Crystal & Symmetry & Method & Remark & Energy of mixing from HfTiO4 and ZrTiO4 in the Pmmm structure [meV/atom] \\
\hline
HfZrTi2O8 & Pmmm & vdW-DF-cx & doubtful: it includes the strain energy of another functional's geometry & 0.254 \\